r2SCAN+rVV10 gives a 2D sheet of Cu1 Fe1 O1 [P4/nmm] (1-layer) (remark: not the ground state) a formation energy from the elements of -0.6 eV per atom. MACE-MPA-0 (machine-learned potential) gives As2 Ba1 Ir1 Ni1 [I-4m2] a formation energy from the elements of -0.6 eV per atom. r²SCAN predicts that Ru5 Si4 Ta1 [P4/mmm] has a formation energy from the elements of -0.6 eV per atom. PBEsol predicts that Ge6 Ta1 Ti2 [C222] has a formation energy from the elements of -0.5 eV per atom.